compound	space group	system	functional	remark	result
Na4AgCl5	No. 166	-	PBEsol	-	E_form -1.55 eV per atom
(100)-oriented PrTeCl surface	No. 129	film thickness 4.4 Å	r2SCAN	-	surface energy 0.23 J m-2
ordered In0.5Ga0.5Se	No. 51	-	PET-MAD-S 1.6+D3(BJ) (machine-learned potential)	without LO-TO splitting	top zone-centre optical mode 288 cm-1
Al2Si2P3Br3	P31m	-	r2SCAN	-	hole eff. mass (directional harmonic avg.) 1.358 m_0
monoclinic Sc2O3	-	P at the O position (site 3 of 5), 1-in-27 replacement	PBEsol	-	substitution energy E_sub 7.77 eV
Pd2Cu3	No. 12	Li at the Pd position, 1-in-12 replacement	HSE06	-	D(E) averaged from about 0.4 eV below to about 0.4 eV above EF 0.229 states/eV per atom
(010)-oriented La2AlSi surface	No. 38	film thickness 4.5 Å	HISS+SOC	-	theoretical energy band gap 0.00 eV
Ir4CoRu4	No. 44	-	PBEsol	-	mean interatomic distance between ruthenium and its 12 nearest neighbouring atoms 2.660 Å
NaIBr2	No. 194	-	SCAN+rVV10	-	hole eff. mass (directional harmonic avg.) 1.575 m_0
Co2Ni5Ir	No. 139	-	r2SCAN	-	E_form -0.01 eV per atom
PdIn	C2/m	neutral In vacancy (next to 6 Pd), 30-atom cell	PBEsol	-	D(E) averaged from about 0.4 eV below to about 0.4 eV above EF 0.397 states/eV per atom
GdCrO4	-	(110)-oriented film, approximately 10 Å thick	HSEsol	-	maximum spin magnetic moment on a single atom 6.864 μ_B